First-principles data

Formula; Theory; Remark; Ru interstitial(cy) migration barrier along [13̄0] [eV]
Ru diffusion within the Σ5 symmetric tilt grain boundary with (310) boundary plane and [001] tilt axis in fcc Rh; r2SCAN meta-GGA; "this method missed its lab check; may depend on the cell's width"; 0.50